Calculated properties

Q: What does PET-OMat-S (machine-learned potential) give for potarite (PdHg) [P4/mmm] (+3% (001) biaxial strain) (remark: without LO-TO splitting)?
A: The highest optical phonon frequency at Γ is 141 1/cm.